Simulation summary

trigonal Zn2CaOS2(01-11) surface (P3m1, trigonal) | r2SCAN meta-GGA | surface energy 0.78 J/m2
rhombohedral NbHf2CoS6 (R-3, rhombohedral), wavelength: 633, thickness: 10 | r2SCAN meta-GGA (remark: only rough, in a semimetal) | Ep,mid/Ep,max of the three principal plasma energies 0.62